DFT results

- PtAu4 (space group I4/m, tetragonal): PET-MAD-S 1.6 (machine-learned potential) E_form 0.02 eV per atom
- Pd2AgZn (space group P4/mmm, tetragonal): r²SCAN+SOC E_form -0.38 eV per atom
- LiAgMn2TiSe6 (space group P312, trigonal): DFT (r2SCAN) E_form -0.91 eV per atom
- Mg5Pt6Al (space group Immm): DFT (PBEsol) E_form -0.88 eV per atom
- Pt6Al8Si (space group R-3): DFT-LDA (remark: doubtful: it includes the strain energy of another functional's geometry) E_form -0.96 eV per atom
- Ru2ZnAl3 (space group P4/mmm, tetragonal): hybrid DFT (HSE06) (remark: doubtful: it includes the strain energy of another functional's geometry) E_form -0.69 eV per atom
- AgCuAl2S4 (space group I-42m, tetragonal): PET-MAD-S 1.6+D3(BJ) (machine-learned potential) E_form -0.96 eV per atom
- Sc4CoNi3 (space group P4/mmm): hybrid DFT (HSE06) (remark: doubtful: it includes the strain energy of another functional's geometry) E_form -0.52 eV per atom
- TaCo4Al5 (space group P4/mmm): DFT (PBEsol) E_form -0.54 eV per atom
- Ba3SiS3O2 (space group Cmm2, orthorhombic): hybrid DFT (HSE06) E_form -2.29 eV per atom
- Ga6AlN7 (space group I-4m2, tetragonal): DFT-LDA (remark: doubtful: it includes the strain energy of another functional's geometry) E_form -0.91 eV per atom
- CrTi2MoN4 (space group P3m1, trigonal): DFT (PBEsol) E_form -1.11 eV per atom
- BaSrSi3 (space group Amm2): DFT-LDA (remark: doubtful: it includes the strain energy of another functional's geometry) E_form -0.52 eV per atom
- Ti2Zn5Si (space group Pbam, orthorhombic): rev-vdW-DF2 (remark: doubtful: it includes the strain energy of another functional's geometry) E_form -0.30 eV per atom
- B-V2O5 (space group C2/c): DFT (PBEsol) E_form -2.23 eV per atom; vs expt.: V2O5 (Pmmn): formation enthalpy = -1551.3 kJ/mol, or -2.2969 eV/atom (298 K)
- Hf3TiIn2Al2 (space group I4mm, tetragonal): r²SCAN+rVV10+SOC E_form -0.35 eV per atom